Q: What does r²SCAN+rVV10 give for cesium copper hafnium selenide (CsCuHfSe3) [Cmcm]?
A: The density ρ is 6.51 g/cm³, the energy above the convex hull of competing phases is -28 meV atom⁻¹ and the cohesive energy is 4.60 eV atom⁻¹.

Q: What does r2SCAN meta-GGA give for Ru15Zn2Al intermetallic [C2/m]?
A: The density ρ is 11.36 g/cm³, the energy above the convex hull of competing phases is 81 meV atom⁻¹, the cohesive energy is 5.63 eV atom⁻¹ and the D(EF) is 0.69 per eV per atom.